First-principles data

Task: estimate the HSE06 result for SiNBr in Pca21.
Answer: calculated energy gap 5.76 eV